Calculations on the (10-11) surface of ThCd2 [P6/mmm] (8.0 Å film) with r2SCAN yield a WF of 3.6 eV.

Calculations on RbNaTlBi(11-20) [R3m, #160] (d_slab = 10.6 Å) with rev-vdW-DF2 yield a calculated min. direct gap of 0.713 eV.

Calculations on the Re_Li defect in lithium niobite (LiNbO2) (1 in every 8 substituted) with LDA yield a substitution energy E_sub of 9.1 eV.

Calculations on IrPdSi2(010) [P21/m, #11] (d_slab = 8.8 Å) with r2SCAN yield an E_surf of 2.0 J/m².

Calculations on the Mn_Sn defect in hexagonal Ti3Sn (16.7% Mn-doped) with PBEsol+DMFT yield a largest screened d-shell local moment in the paramagnetic phase of 3.259 μB and a largest instantaneous d-shell moment m_inst of 3.497 μB.

Calculations on In3Bi3Te5Se [Cm, #8] with r2SCAN yield a m_h* (harmonic average over directions) of 0.279 m_e, an arithmetic mean of the Voigt and Reuss shear moduli of 10.71 GPa, a polycrystalline Young's modulus (Hill) of 27.46 GPa, a highest zone-center phonon frequency of the computed cell of 133.7 cm⁻¹, an InBiTe2–InBiSe2 mixing energy (R3m endmembers as reference) of 9.168 meV per atom and a Poisson's ratio (Voigt–Reuss–Hill average) of 0.281.

Calculations on Ta4CuTe4Se4 [F-43m, #216] with HSE06 yield a DOS within ~0.4 eV of E_F of 0.612 states/eV per atom.

With r2SCAN, we obtain for the neutral v_Ta defect in Ta2NbMoCo12 [C2, #5] (32-atom supercell) a DOS within ~0.4 eV of E_F of 0.772 states/eV per atom, a spin polarization ratio near the Fermi energy of -50.02 %, a total magnetic moment per cell of 18.63 μB and a max. atomic spin moment m_s of 1.483 μB.

With r2SCAN, we obtain for VRh2 [Pnma, #62] a volume of 14 Å³/atom.

Calculations on VW3Rh8 [C2/m, #12] with r2SCAN yield a crystallographic density D_x of 13.87 g/cm3, a mean nearest-neighbour distance of 2.656 Å, a cell parameter a of 7.760 Å, a length of lattice vector b of 7.760 Å, a lattice constant c of 5.994 Å and a conventional-cell β of 108.9 deg.

Calculations on the (100) surface of Sc4AsS3 [I4/mmm] (7.8 Å film) with HSE06 (remark: doubtful: it includes the strain energy of another functional's geometry) yield an E_surf of 0.6 J/m².

With HISS, we obtain for Mg3S2Se(010) [Cc, #9] (d_slab = 18.3 Å) a calculated min. direct gap of 4.480 eV.

Calculations on TiMoSi2C4 [P3m1, #156] with HSE06 yield a DOS within ~0.4 eV of E_F of 0.212 states/eV per atom.

With TASK, we obtain for BeZnSnGeP4 [I-4, #82] an effective mass of electrons of 0.37 m_e.

Calculations on a neutral C interstitial in Fe2CoNi3 [Cmmm] (36-atom cell) with r2SCAN yield a DOS within ~0.4 eV of E_F of 0.567 states/eV per atom, a spin polarization ratio near the Fermi energy of -51.25 %, a total magnetic moment per cell of 56.78 μB and a max. atomic spin moment m_s of 3.065 μB.

Calculations on the neutral v_Rh defect in Sc3Rh2Ag [P4/mmm, #123] (24-atom host supercell, chemical potentials taken from the elemental phases) with r2SCAN+SOC (remark: doubtful) yield a ΔE_f of 2.7 eV.